crystal & symmetry & functional & result \\
\hline
TiMnRuSi & F-43m & r2SCAN meta-GGA & log moment slope with log volume 2.14; hydrostatic bulk modulus 225 GPa \\
K2Y(CO3)(PO4) & P21/m & r2SCAN shifted to the HSE06 gap & refractive index at 589 nm (along b) 1.51; refractive index at 589 nm (at 12° from a) 1.55; refractive index at 589 nm (at 13° from c) 1.58 \\